r²SCAN run on monoclinic Y₆C₂NO₃ (space group C2/m), external pressure of 2 GPa finished: density of states within about 0.4 eV of the Fermi level = 0.133 states/eV per atom
WC run on MnWV4 (space group I-4m2) finished: density of states within about 0.4 eV of the Fermi level = 0.921 states/eV per atom, spin polarisation near the Fermi level = 37.43 %, largest spin moment on one atom = 2.729 μB
LDA run on monoclinic V₃Zn₆Al₂Ga (space group C2/m) finished: density of states within about 0.4 eV of the Fermi level = 0.393 states/eV per atom
LDA run on monoclinic ZrTi₂SnS₈ (space group P2/m), ε_biax = +0.75% in the (001) plane finished: density of states within about 0.4 eV of the Fermi level = 0.184 states/eV per atom
PBEsol run on orthorhombic Ta₂Co₃Ru₃ (space group Fmmm) finished: density of states within about 0.4 eV of the Fermi level = 1.069 states/eV per atom, shear modulus (Hill average) = 136.2 GPa, Young's modulus (Hill average) = 352.8 GPa, highest zone-centre vibration of the computed cell = 272.1 cm⁻¹, energy of mixing from TaCo3 and TaRu3 in the Pm-3m structure = 24.09 meV/atom, Poisson's ratio (Hill average) = 0.295
r²SCAN+SOC run on monoclinic Ca₂La₂AlGa₃Si₄ (space group Cm) finished: density of states within about 0.4 eV of the Fermi level = 0.387 states/eV per atom
HSE06 run on tetragonal Hf₄PbGeAs₆ (space group I4̄2m) finished: density of states within about 0.4 eV of the Fermi level = 0.347 states/eV per atom
GAM run on monoclinic CrAgSe₄ (space group P2/m) finished: density of states within about 0.4 eV of the Fermi level = 0.385 states/eV per atom, largest spin moment on one atom = 3.371 μB
r²SCAN run on HfTa4Mo (space group P-1) finished: density of states within about 0.4 eV of the Fermi level = 1.101 states/eV per atom, highest zone-centre vibration of the computed cell = 222.6 cm⁻¹
LDA (VWN) run on antiperovskite Ti₃AlC finished: density of states within about 0.4 eV of the Fermi level = 0.691 states/eV per atom
HSE06 run on monoclinic BaCoIrCu (space group Cm) finished: density of states within about 0.4 eV of the Fermi level = 0.413 states/eV per atom, spin polarisation near the Fermi level = -14.25 %, largest spin moment on one atom = 2.289 μB
TM run on orthorhombic SrNiSiGe₂ (space group Fmm2) finished: density of states within about 0.4 eV of the Fermi level = 0.345 states/eV per atom
r²SCAN+SOC run on MoIr3Al2 (space group P4/mmm) finished: density of states within about 0.4 eV of the Fermi level = 0.289 states/eV per atom
r²SCAN run on orthorhombic Zr₆Ta₃Ir₂Rh (space group Cmmm) finished: density of states within about 0.4 eV of the Fermi level = 0.837 states/eV per atom
PBEsol run on ZrGa2Al3 (space group P-4m2) finished: density of states within about 0.4 eV of the Fermi level = 0.414 states/eV per atom, highest zone-centre vibration of the computed cell = 333.4 cm⁻¹
PBEsol run on tetragonal CoRhPt₄Al₆ (space group I4/mmm) finished: density of states within about 0.4 eV of the Fermi level = 0.377 states/eV per atom, shear modulus (Hill average) = 59.77 GPa, Young's modulus (Hill average) = 161.6 GPa, elastic constant C11 = 271.4 GPa, elastic constant C12 = 118.9 GPa, elastic constant C13 = 166.2 GPa